DFT results

We ran r2SCAN+rVV10 on a surface O atom (bonded to 6 La; 2.1 Å below the surface's top heavy atom; one of 9 alike) of clean hexagonal La2O3(0001) and found that its d_min(O–La) is 2.71 Å and its max. O-La bond distance is 2.72 Å.